Calculated properties

optB88-vdW gives tantalum on the vanadium site (site 2 of 2) in hexagonal V$_4$InC$_2$Sb (P$\bar{6}$m2) (1 in every 16 substituted) an electronic DOS in a window of about ±0.4 eV centered on the Fermi energy of 0.779 states/eV per atom.
PBEsol gives platinum on the cobalt site (site 5 of 7) in trigonal Co$_7$NiCu$_4$ (P3m1) (14.3% Pt doping) an electronic DOS in a window of about ±0.4 eV centered on the Fermi energy of 0.869 states/eV per atom, a spin polarization near the Fermi level of -49.17 %, a net magnetic moment of the simulation cell (spin only) of 10.4 μB and a maximum local spin moment of 1.768 μB.
LDA predicts that monoclinic ordered Zr$_{0.5}$Ti$_{0.5}$SnSe$_4$ (P2) has an electronic DOS in a window of about ±0.4 eV centered on the Fermi energy of 0.268 states/eV per atom.
HSE06 gives a neutral iridium-site vacancy in orthorhombic IrIn$_3$ (Cmcm) (24 atoms/cell) an electronic DOS in a window of about ±0.4 eV centered on the Fermi energy of 0.284 states/eV per atom.
HSEsol predicts that a neutral nickel-on-sulfur antisite defect (4-fold site) in cubic Ni$_4$AuS$_8$ (F$\bar{4}$3m) (26 atoms/cell) has an electronic DOS in a window of about ±0.4 eV centered on the Fermi energy of 0.330 states/eV per atom.
MS-PBEl predicts that selenium on the iridium site in pyrite-type iridium(IV) oxide (1 in every 16 substituted) has an electronic DOS in a window of about ±0.4 eV centered on the Fermi energy of 0.569 states/eV per atom.
HSE06 predicts that a neutral tantalum-site vacancy in a sheet of Ta$_2$MoS$_5$Se (36 atoms/cell) (remark: doubtful: the average over energy may be far from the value at the Fermi level itself, and can even change the other way) has an electronic DOS in a window of about ±0.4 eV centered on the Fermi energy of 0.172 states/eV per atom.
optB88-vdW gives copper on the cobalt site (site 1 of 2) in G-phase Ti$_6$Co$_7$Al$_{16}$ (1 in every 7 substituted) an electronic DOS in a window of about ±0.4 eV centered on the Fermi energy of 0.614 states/eV per atom.
OFR2 predicts that platinum on the copper site in tetragonal Rh$_4$CuZnGa$_2$ (P4/mmm) (1 in every 4 substituted) has an electronic DOS in a window of about ±0.4 eV centered on the Fermi energy of 0.623 states/eV per atom.
AM05 predicts that Co substituting for Ni in MgNi2P2 (I4/mmm) (1 in 10) has an electronic DOS in a window of about ±0.4 eV centered on the Fermi energy of 0.464 states/eV per atom.
WC predicts that a neutral Al vacancy in HfAuAl (P-6m2) (36-atom cell) (remark: doubtful) has an electronic DOS in a window of about ±0.4 eV centered on the Fermi energy of 0.550 states/eV per atom.
HSE03 predicts that neutral oxygen in an interstitial position in rhombohedral Sc$_2$Pt$_3$Al (R$\bar{3}$m) (24 atoms/cell) has an electronic DOS in a window of about ±0.4 eV centered on the Fermi energy of 0.355 states/eV per atom.
SOGGA gives silicon on the carbon site (site 3 of 4) in tetragonal HfTa$_5$C$_6$ (P4/mmm) (1 in every 24 substituted) an electronic DOS in a window of about ±0.4 eV centered on the Fermi energy of 0.301 states/eV per atom.
PBEsol gives cadmium on the silver site in orthorhombic Au$_2$Ag (Fddd) (1 in every 8 substituted) an electronic DOS in a window of about ±0.4 eV centered on the Fermi energy of 0.299 states/eV per atom.
HSE06 predicts that lead on the gallium site (5-fold site) in orthorhombic ordered CaZn$_2$Ga$_{1.5}$Al$_{0.5}$ (C222) (1 in every 9 substituted) has an electronic DOS in a window of about ±0.4 eV centered on the Fermi energy of 0.285 states/eV per atom.
HSE03 predicts that cubic Ag$_3$Te (Pm$\bar{3}$m) (remark: doubtful) has an electronic DOS in a window of about ±0.4 eV centered on the Fermi energy of 0.197 states/eV per atom.
vdW-DF2 predicts that a neutral silver-on-tin antisite defect (site 2 of 3) in tetragonal La$_2$Ag$_3$CuSn$_4$ (P$\bar{4}$m2) (30 atoms/cell) has an electronic DOS in a window of about ±0.4 eV centered on the Fermi energy of 0.430 states/eV per atom.
vdW-DF3-opt2 predicts that rhombohedral NbW$_3$Pt$_2$Al$_6$ (R3m) has an electronic DOS in a window of about ±0.4 eV centered on the Fermi energy of 0.369 states/eV per atom and a mixing enthalpy with respect to R$\bar{3}$m W$_2$PtAl$_3$ and R$\bar{3}$m Nb$_2$PtAl$_3$ of -16.99 meV per atom.
TASK gives a neutral gold-on-rhodium antisite defect in tetragonal RhAu$_2$Zn$_3$ (P4/mmm) (24 atoms/cell) an electronic DOS in a window of about ±0.4 eV centered on the Fermi energy of 0.257 states/eV per atom.
r2SCAN+SOC gives Ga substituting for Si (site 4 of 8) in Si8CGe7 (Pm) (6.25% Ga) an electronic DOS in a window of about ±0.4 eV centered on the Fermi energy of 0.125 states/eV per atom.
mBEEF gives Mg9In4 (I4/m) an electronic DOS in a window of about ±0.4 eV centered on the Fermi energy of 0.372 states/eV per atom.
r2SCAN+D3(BJ) predicts that a neutral arsenic self-interstitial in cubic Y$_4$AsSe$_3$ (Pm$\bar{3}$m) (32 atoms/cell) has an electronic DOS in a window of about ±0.4 eV centered on the Fermi energy of 0.358 states/eV per atom.
HSE06 gives a neutral copper-site vacancy in orthorhombic ZrCu$_4$Al$_8$ (Immm) (26 atoms/cell) an electronic DOS in a window of about ±0.4 eV centered on the Fermi energy of 0.277 states/eV per atom.
HSE06 gives a neutral Ta vacancy (site 2 of 5) in Ta5VC3 (P3m1) (36-atom cell) an electronic DOS in a window of about ±0.4 eV centered on the Fermi energy of 0.254 states/eV per atom.
r2SCAN predicts that orthorhombic Hf$_5$ZrFeSn$_2$ (Amm2) has an electronic DOS in a window of about ±0.4 eV centered on the Fermi energy of 0.816 states/eV per atom and a mixing enthalpy with respect to P$\bar{6}$2m Zr$_6$FeSn$_2$ and P$\bar{6}$2m Hf$_6$FeSn$_2$ of 12.38 meV per atom.
GFN1-xTB (tight binding) predicts that a neutral selenium-site vacancy in orthorhombic TiMo$_3$S$_6$Se$_2$ (Pmm2) (48 atoms/cell) (remark: doubtful: it relaxed to a cell whose proportions differ from the given one's by over 8%) has an electronic DOS in a window of about ±0.4 eV centered on the Fermi energy of 0.536 states/eV per atom.
LDA gives monoclinic FePdSb$_4$ (P2$_1$/c) an electronic DOS in a window of about ±0.4 eV centered on the Fermi energy of 0.663 states/eV per atom.
AM05 gives a neutral molybdenum-on-palladium antisite defect (5-fold site) in orthorhombic MoPd$_2$Ge$_3$ (Pmc2$_1$) (24 atoms/cell) an electronic DOS in a window of about ±0.4 eV centered on the Fermi energy of 0.431 states/eV per atom.
rVV10 predicts that orthorhombic RuRhAl$_{12}$ (Amm2) has an electronic DOS in a window of about ±0.4 eV centered on the Fermi energy of 0.331 states/eV per atom.
HSEsol predicts that ScHfRuNi (F-43m) has an electronic DOS in a window of about ±0.4 eV centered on the Fermi energy of 0.498 states/eV per atom.
LDA predicts that tetragonal Ga$_3$Bi (P4mm) has an electronic DOS in a window of about ±0.4 eV centered on the Fermi energy of 0.452 states/eV per atom.
r2SCAN gives Sr substituting for Ba in Ba2MgAu6Al (R-3m) (1 in 6) an electronic DOS in a window of about ±0.4 eV centered on the Fermi energy of 0.383 states/eV per atom.